When a free-standing (0001) film of 7 cation layers cut from wurtzite (P63mc) GaN (2×2 cell, with 3 × (OH⁻ added on the positive face and H⁺ added on the negative face), doped with 1 Sc for Ga per 35 Å² cell, dopants in the outermost cation layer at the polarization's positive face) is calculated with LDA on r2SCAN+rVV10 geometries (remark: not checked against measurements; sensitive to the arrangement of H), the vacuum-level offset of the doped film minus that of the undoped film (positively polarized surface relative to negatively polarized surface) is 0.17 eV.